Simulation summary

Crystal  Space group  Theory  Fermi-level density of states [per eV per atom]
HfCo₂Zn  P4/mmm  r2SCAN meta-GGA  0.087
Ir2VSi  P4/mmm  r2SCAN meta-GGA  0.36
Zr₅Al₃P  P6₃/mcm  r2SCAN meta-GGA  0.68
Sr₂Pt₅Ge₄  Fmmm  r2SCAN meta-GGA  0.46
AgIn₅O₈  F4̄3m  r2SCAN meta-GGA  0.14
Ca₂Pd₅SnGe₂  P4/mbm  r2SCAN meta-GGA  0.42
La₁₂InSn₃  P4/mmm  r2SCAN meta-GGA  1.16
Y6BiP2Se3  C2/m  r2SCAN+rVV10  0.32
La₃BiPN  P2₁/m  r2SCAN+rVV10  0.034
YZrAg  Cmcm  r2SCAN meta-GGA  0.77
Hf₂ZnGa  Amm2  r2SCAN meta-GGA  0.61
Ti3Ni2Ga3  P-62m  r2SCAN meta-GGA  0.64
Mg₆Cu₁₆Si₇  Fm3̄m  r2SCAN meta-GGA  0.19
HfZrMoPd  P4mm  r2SCAN meta-GGA  0.63
Sr₆ZnIn₅  Cmmm  r2SCAN meta-GGA  0.52
Ta2Cr4Zn3N3  C2/c  r2SCAN meta-GGA  0.37